| Crystal | Space group | Case | Theory | Result | measured |
|---|---|---|---|---|---|
| Zn2SiO4 | R-3 | - | HSE06 | computed direct gap Eg^dir 4.87 eV | band gap = 5.4 eV (willemite) |
| CsTlCaSi4O10 | P-1 | - | GGA-PBEsol | computed band gap 3.88 eV | - |
| terbium yttrium gold arsenide (TbY2Au2As4) | C2/m | - | r²SCAN | volumetric mass density 8.28 g/cm3; signed distance to the hull of all other phases (positive above) 90 meV per atom; density of states at the Fermi energy 0.23 per eV per atom | - |
| lead telluride (Pb3Te4) | R-3m | - | r2SCAN+rVV10 | formation energy from the elements -0.29 eV/atom | - |
| K8Sc9Zr18O18N18 | P3m1 | - | r²SCAN | volumetric mass density 5.18 g/cm3; signed distance to the hull of all other phases (positive above) 33 meV per atom; cohesive energy of the solid 6.47 eV/atom; density of states at the Fermi energy 0.06 per eV per atom | - |
| magnesium ruthenium chloride (Mg2RuCl6) | C2/m | - | r²SCAN | rigidity modulus 11 GPa; Young's modulus (Y) 27 GPa | - |
| La5NSe4 | C2/m | - | r²SCAN | formation energy from the elements -2.07 eV/atom | - |
| Pd-Cu-Ag-Hg compound Pd8CuAg5Hg2 | I4/mmm | - | r²SCAN | magnetic moment per atom 0.00 Bohr magnetons per atom | - |
| Tl2OsO5 | P21/c | - | HSE06 | computed band gap 1.45 eV | - |
| Ir-Sn compound IrSn3 | Cmce | - | r²SCAN | bulk modulus B0 99 GPa | - |
| nickel iridium silicide (NiIrSi4) | P4/mmm | - | r²SCAN | volume 14.1 A^3/atom | - |
| Cu4CdZnGe2O8 | Pbcm | (100) surface | r²SCAN | surface formation energy 0.73 J m-2 | - |
| BaCN2 | R-3m | - | r2SCAN+rVV10 | magnetic moment per atom 0.00 Bohr magnetons per atom | - |
| filled skutterudite PrOs4As12 | - | - | r²SCAN | formation energy from the elements -0.41 eV/atom | - |
| tantalum niobium oxide (TaNbO5) | P-1 | - | r2SCAN+rVV10 | computed band gap 3.35 eV | - |
| titanium rhenium nitride (TiReN3) | Cmcm | - | r²SCAN | volume 9.9 A^3/atom | - |